La2Rh3Ag in R-3m
functional: vdW-DF3-opt1
energy of formation: -0.55 eV per atom

Pt3Si4 in C2/m
functional: vdW-DF-cx
remark: doubtful: it includes the strain energy of another functional's geometry
energy of formation: -0.47 eV per atom

MoCu3Co2 in P-6m2
functional: mBEEF
energy of formation: 0.23 eV per atom

Ba2SrCaS4 in P-1
functional: PET-OMat-S+D3(BJ) (machine-learned potential)
energy of formation: -2.21 eV per atom

Co2Ag2Sn3 in Amm2
functional: HSE
remark: doubtful: it includes the strain energy of another functional's geometry
energy of formation: 0.22 eV per atom

Ca4AgPd3Zn2 in C2
functional: GGA-PBEsol
energy of formation: -0.57 eV per atom

ScIrCoSn in F-43m
functional: r²SCAN
energy of formation: -0.62 eV per atom

CsMg2Ca2As3 in Pmmm
functional: r²SCAN
energy of formation: -0.95 eV per atom

Ti2Al3Pt3 in R-3m
functional: r²SCAN
energy of formation: -0.76 eV per atom

CaTiSiGeO7 in P1
functional: vdW-DF2
remark: doubtful: it includes the strain energy of another functional's geometry
energy of formation: -2.87 eV per atom

MgAgZn2Se4 in Ama2
functional: DFT-LDA
remark: doubtful: it includes the strain energy of another functional's geometry
energy of formation: -0.55 eV per atom

BaRuAs in P4/nmm
functional: BEEF-vdW
energy of formation: -0.65 eV per atom

Cu2MnZrS4 in Fmm2
functional: GGA-PBEsol
energy of formation: -0.75 eV per atom

BaPdIrSi2 in I-4m2
functional: PET-OMat-S (machine-learned potential)
energy of formation: -0.70 eV per atom

CuPtNi2Al2 in Amm2
functional: GGA-PBEsol
energy of formation: -0.52 eV per atom

BaHfP2 in R-3m
functional: rev-vdW-DF2
remark: doubtful: it includes the strain energy of another functional's geometry
energy of formation: -1.18 eV per atom

WNi4Ag3 in I4/mmm
functional: GGA-PBEsol
energy of formation: 0.23 eV per atom

Co3Pb in Cmcm
functional: SOGGA11
energy of formation: 0.25 eV per atom

Cs2AgGeBr5Cl in I4mm
functional: r²SCAN
energy of formation: -1.33 eV per atom

Ti3Nb3Ge2Si in P-62m
functional: DFT-LDA
energy of formation: -0.67 eV per atom

KTlRuF6 in F-43m
functional: SOGGA11
remark: doubtful: it includes the strain energy of another functional's geometry
energy of formation: -1.85 eV per atom

VNbFe4 in F-43m
functional: SCAN
remark: doubtful: it includes the strain energy of another functional's geometry
energy of formation: -0.01 eV per atom

MgTi2TaO6 in R3
functional: r²SCAN
energy of formation: -3.01 eV per atom

MgGeAl2In2O8 in Cm
functional: HSE
energy of formation: -2.12 eV per atom

Mn2Fe5Co in P4mm
functional: rev-vdW-DF2
remark: doubtful: it includes the strain energy of another functional's geometry
energy of formation: 0.04 eV per atom

NaHg in R-3m
functional: GGA-PBEsol
remark: doubtful: it relaxed to a cell whose proportions differ from the given one's by over 8%
energy of formation: -0.16 eV per atom
experiment: NaHg (phase not stated): formation enthalpy = -11.3 kcal/mol (298 K)

Ca4Hf3TiO11 in Pm
functional: r²SCAN
energy of formation: -3.41 eV per atom

C14 NbCo2 in P63/mmc
functional: r²SCAN
energy of formation: -0.09 eV per atom
experiment: NbCo2 (Fd-3m): formation enthalpy = -13.7 kcal/mol (298 K)

LaZrAs2 in R-3m
functional: OFR2
remark: doubtful: it includes the strain energy of another functional's geometry
energy of formation: -1.48 eV per atom

AgNCO in P-1
functional: PBEsol+D3(BJ)
energy of formation: 0.36 eV per atom

Hf2CrSi2 in C2/m
functional: GGA-PBEsol
energy of formation: -0.69 eV per atom

Bi2LaAlO6 in R3
functional: GGA-PBEsol
energy of formation: -2.19 eV per atom